{"compound": "trigonal Cl₃Fe₅O₆", "space_group": "P3̄m1, No. 164", "method": "DFT (r2SCAN)", "maximum on-site magnetic moment [μ_B]": 3.69, "net magnetization [T]": 0.00, "absolute spin polarisation at the Fermi level [%]": 0.0, "energetic preference for ferromagnetism over the lowest-lying alternative ordering [meV per magnetic atom]": -343}